| compound | space group | system | theory | remark | result | expt. |
|---|---|---|---|---|---|---|
| ordered Hf₀.₂₅Zr₀.₅Ti₀.₂₅O₂ | I-4 | - | SevenNet-0 (machine-learned potential) | - | formation energy -3.33 eV per atom | - |
| CoNi2Si6 | P-3m1 | +1.2% uniaxial strain along [0001] | GGA-PBEsol | - | density of states within about 0.2 eV of the Fermi level 0.184 states/eV per atom; uniaxial stress, positive in tension 3.229 GPa | - |
| BiCuTe₂ | Pnma | - | r2SCAN+D3(BJ) | - | computed band gap 0.37 eV | - |
| NiPt₃Si₄ | Pm | - | SevenNet-0 (machine-learned potential) | - | bulk modulus 163 GPa | - |
| In₂O₃ (indium oxide) | Pbca | +2.25% shear, axes [100] and [001] | GGA-PBEsol | - | mean electron effective mass 0.15 electron masses | unstrained In2O3 (cubic, Ia-3): electron mass = 0.3 m_e |
| Zr2SSe3 | P3m1 | - | GFN1-xTB (tight binding) | doubtful: it relaxed to a cell whose proportions differ from the given one's by over 8% | elastic constant C33 55.32 GPa; elastic constant C44 7.69 GPa | - |
| MnMg₂Se₃ | C2/m | +2% equibiaxial strain in (100) | DFT-LDA | - | net magnetic moment 0.00 μB per atom | - |
| HfZr4N5 | R-3m | - | WC | - | density of states within about 0.2 eV of the Fermi level 0.351 states/eV per atom | - |